Calculated properties

Compound & Space group & System & Method & Result \\
\hline
NaTaWO6 & #146 & - & DD-r²SCANH with spin-orbit coupling & calculated band-gap energy 6.69 eV \\
AgPbVO4 & P-1 & - & r²SCAN & shear elastic modulus 8.2 GPa; Young's modulus (Y) 21 GPa \\
HfNF & #129 & - & vdW-DF-cx & net spin moment 0.00 μ_B/atom \\
perovskite yttrium orthoscandate & - & - & diffusion Monte Carlo on cohesion (with LDA's fixed nodes, against r²SCAN) & ΔE_coh (DMC − DFT) -0.07 eV/atom \\
LiGdO2 & #62 & - & r²SCAN & largest atom-resolved magnetic moment 6.87 μB; magnetic polarization J 0.00 T; energy gain of the FM state over the most stable alternative spin configuration -4 meV per magnetic atom \\
Mg3TeSe2 & #44 & - & HSEsol & calculated band-gap energy 2.86 eV \\
indium oxide chloride & #166 & - & HSEsol & net spin moment 0.00 μ_B/atom \\
IrPSe & P213 & - & HSE06 & calculated band-gap energy 2.23 eV \\
K2FeP2 & #72 & - & a learned potential & energy of the lowest competing structure found in a search relative to this crystal (both relaxed with a machine-learning potential, not DFT) -17 meV atom⁻¹ \\
TlBa2O3F & #129 & - & r²SCAN & net spin moment 0.00 μ_B/atom \\
Cs2Mn2Si2O7 & #166 & - & the learned potential PET-OMATPES, at its own relaxed structure and not DFT's & volume V after geometry optimisation with a machine-learned force field 20.03 Å3/atom; ML-potential energy of formation for structures optimised with the same potential -2.402 eV/atom; ΔE_MLIP vs. competing phases (all phases MLIP-relaxed) 67 meV atom⁻¹ \\
Th2UO6 & #164 & temperature: 2400 & PET-OMat, by classical dynamics at 300 K & linear expansion coefficient α at 300 K from uMLIP molecular dynamics 11.8 ppm/°C \\
Cs2PdCl2F4 & #139 & - & r²SCAN & D_calc 4.22 g/cm^3; atomization energy per atom 3.32 eV/atom \\
MgBe2O3 & #36 & - & HSE06 & calculated Eg^dir 7.24 eV; D_calc 3.08 g/cm^3; E_compound − E_competing phases 49 meV atom⁻¹ \\
ordered K0.5Na0.5CuO2 & #10 & - & r²SCAN+rVV10 & shear elastic modulus 21 GPa; Young's modulus (Y) 58 GPa \\
Zn5(ClO4)(NO3)9 & #1 & - & r²SCAN+rVV10 & volume 11.1 Å3/atom \\
YbSbO4 & #65 & - & HSE06 & net spin moment 0.17 μ_B/atom \\
AgCo3CrSe5 & #160 & - & r²SCAN & ΔEf -0.39 eV/atom \\
LiBi2O3(IO3) & #146 & - & r²SCAN+rVV10 & net spin moment 0.00 μ_B/atom \\
KLi2AlF6 & R-3 & - & HSE06 & calculated band-gap energy 9.35 eV \\
KMnZrF7 & #63 & - & PBE & largest atom-resolved magnetic moment 4.22 μB; magnetic polarization J 0.00 T; energy gain of the FM state over the most stable alternative spin configuration -1 meV per magnetic atom \\
NaCuTe & P4/nmm & (112) surface & r²SCAN & surface energy 0.27 J/m² \\
Rb2KGaF6 & #146 & - & r²SCAN & D_calc 3.68 g/cm^3; E_compound − E_competing phases 36 meV atom⁻¹; atomization energy per atom 4.06 eV/atom \\
NaDyS2 & #166 & - & rev-vdW-DF2 & ΔEf -1.95 eV/atom \\